r2SCAN run on fluorinated m-HfO2(-111) slab with F coverage of 18.3 nm⁻², recoil ejection of O from the surface, T = 0 K, cell area A = 1.31 nm², outward recoil ⊥ surface, O bound to 3 substrate Hf atoms, height −1.84 Å relative to the topmost atom (remark: not checked against measurements) finished: neutral O removal energy at frozen geometry = 9.90 eV
PBEsol on HSE06 geometries run on C [Fd-3m], Ni on C's site, charge -2, spin 1, about C3v symmetry, nucleus: Ni with 4 C at 1.77 to 1.78 Å, part of the defect and with the most spin (remark: transition-metal guests' couplings missed their lab check; the orbital term is left out, and may be large) finished: b(⁶¹Ni) (A∥ = a_iso + 2b) = 24.1 MHz